crystal; system; method; remark; oxygen-17 quadrupolar coupling C_Q [MHz]
low-density a-InGaZnO4 (ρ = 5.53 g/cm³); O atom (bonded to 3 In at 2.01 to 2.59 Å), undefected host, quenched structure no. 4; r2SCAN with semicore states; "such values missed their lab check; a learned potential made the glass"; 4.81